An Er dopant on an In site in InAl3As4 (space group P-43m, #215) (ordered phase of the alloy) was studied in HSE06, where its d_NN(Er–As) at q = 0 equals 2.71 Å and its Er dopant offset from the lattice site at q = 0 equals 0.02 Å.
A Nb_Hf-Sr_Hf pair in m-HfO₂ (charge -2, spin 1/2, about C1 symmetry, nucleus: Hf with 7 O at 2.04 to 2.25 Å, 3.55 Å from the atom with the most spin) was studied in DD-PBE0 on HSE06 geometries (remark: hardly checked against measurements for such a metal; the isotropic part lacks core polarization), where its Hf-177 isotropic HFCC equals 6.31 MHz and its ¹⁷⁷Hf dipolar HFC A_dip (A∥ = A_iso + 2A_dip) equals 0.28 MHz.